{"formula": "Σ87 (11 -7 2)[11-2] symmetric tilt grain boundary in bcc W", "xc": "DFT (PBEsol)", "remark": "not checked against measurements", "separation energy [J/m2]": 5.11}